| Crystal | Case | Theory | Remark | Minimum energy thermochemically required for the reaction at 0 K [eV] |
|---|---|---|---|---|
| gas-phase electron-impact dissociative ionization ReO2F3 + e⁻ → O⁺ + ReOF3 + 2e⁻ | - | ωB97M-V//ωB97X-D3(BJ) | not checked against measurements | 19.19 |
| gas-phase ion-pair formation e⁻ + Si(NMe2)3(OH) → Si(NMe2)2(OH)⁺ + NMe2⁻ + e⁻ | - | ωB97M-V//ωB97X-D3(BJ) | not checked against measurements | 9.17 |
| gas-phase ion-pair formation e⁻ + SiEtCl → SiEt⁺ + Cl⁻ + e⁻ | - | CCSD(T)//ωB97X-D3(BJ) | not checked against measurements | 7.81 |
| gas-phase dissociative electron capture by [BH3(thf)] producing a free H atom and [BH2(thf)]⁻ in the form of a weakly bound ion–molecule complex | thf: tetrahydrofuran | CCSD(T)//ωB97X-D3(BJ) | not checked against measurements; a ground state's spin is unsure | 4.78 |
| dissociative electron attachment to gas-phase CH2ClBr yielding CH2Cl⁻ + Br | - | PBE0-D3(BJ)//ωB97X-D3(BJ) | not checked against measurements | 2.20 |
| gas-phase dissociative electron attachment e⁻ + Hf(NMe2)3(OMe) → Hf(NMe2)3⁻ + OCH3 | - | ωB97M-V//ωB97X-D3(BJ) | not checked against measurements | 5.18 |
| gas-phase ion-pair formation e⁻ + MoCl4(NEtMe) → MoCl4⁻ + NEtMe⁺ (rearranged) + e⁻ | - | PBE0-D3(BJ)//ωB97X-D3(BJ) | not checked against measurements | 4.34 |
| gas-phase dissociative electron attachment e⁻ + SH(OMe) → S(OMe) + H⁻ | - | CCSD(T)//ωB97X-D3(BJ) | not checked against measurements | 2.54 |
| polar dissociation of an isolated ZnCl(O2CH) molecule to Zn(O2CH)⁺ and Cl⁻ by electron impact | - | PBE0-D3(BJ)//ωB97X-D3(BJ) | not checked against measurements | 9.13 |
| dissociative ionization of gaseous BCl(OH2) to BCl⁺ + H2O + 2e⁻ by electron impact | - | PBE0-D3(BJ)//ωB97X-D3(BJ) | not checked against measurements | 9.84 |
| gas-phase dissociative electron attachment e⁻ + SnMeI → SnI⁻ + CH3 | - | B2GP-PLYP-D3(BJ)//ωB97X-D3(BJ) | not checked against measurements | 0.81 |
| gas-phase ion-pair formation e⁻ + InMe2(NH3) → InMe(NH3)⁺ + CH3⁻ + e⁻ | - | ωB97M-V//ωB97X-D3(BJ) | not checked against measurements | 7.83 |
| gas-phase dissociative ionization e⁻ + AlMe(OSiMe3) → AlMe⁺ + OSiMe3 + 2 e⁻ | - | ωB97M-V//ωB97X-D3(BJ) | not checked against measurements | 11.80 |
| the gas-phase dissociative electron attachment e⁻ + AlMe(OtBu) → AlMe + OtBu⁻ | - | B2GP-PLYP-D3(BJ)//ωB97X-D3(BJ) | not checked against measurements | 1.71 |
| gas-phase dissociative electron attachment e⁻ + BCl(OtBu) → BCl⁻ + OtBu | - | r²SCAN-D4//ωB97X-D3(BJ) | not checked against measurements | 4.24 |
| gas-phase electron–CH4 collision process yielding the CH3⁺ fragment ion, a neutral H atom and 2 free electrons | - | B2GP-PLYP-D3(BJ)//ωB97X-D3(BJ) | this method's mean absolute error is over its lab check's limit | 14.14 |
| gas-phase dissociative ionization e⁻ + SiF3(NEt2) → SiF3⁺ + NEt2 + 2 e⁻ | - | PBE0-D3(BJ)//ωB97X-D3(BJ) | not checked against measurements | 13.53 |
| the gas-phase dissociative ionization e⁻ + InOF → InO⁺ (as loosely held pieces) + F + 2 e⁻ | - | PBE0-D3(BJ)//ωB97X-D3(BJ) | not checked against measurements | 12.70 |
| the gas-phase dissociative ionization e⁻ + AlH(OSiH3) → AlH + SiH3O⁺ (rearranged) + 2 e⁻ | - | CCSD(T)//ωB97X-D3(BJ) | not checked against measurements | 10.50 |
| gas-phase dissociative electron attachment e⁻ + GeMe(vinyl) → Ge(vinyl) + CH3⁻ | - | B2GP-PLYP-D3(BJ)//ωB97X-D3(BJ) | not checked against measurements | 2.78 |
| polar dissociation of an isolated InHF2 molecule to InF2⁺ and H⁻ by electron impact | - | CCSD(T)//ωB97X-D3(BJ) | not checked against measurements | 11.23 |
| fragmentation of an isolated HC3N molecule into C2H⁻ and CN upon electron attachment | parent molecule: cyanoacetylene | ωB97M-V//ωB97X-D3(BJ) | not checked against measurements | 3.75 |
| the gas-phase dissociative electron attachment e⁻ + SiMe(OEt)2 → Si(OEt)2⁻ + CH3 | - | B2GP-PLYP-D3(BJ)//ωB97X-D3(BJ) | not checked against measurements | 1.95 |
| gas-phase ion-pair formation e⁻ + Ir(EtCp)(CO)2 → Ir(EtCp)(CO)⁻ + CO⁺ + e⁻ | - | r²SCAN-D4//ωB97X-D3(BJ) | not checked against measurements | 15.35 |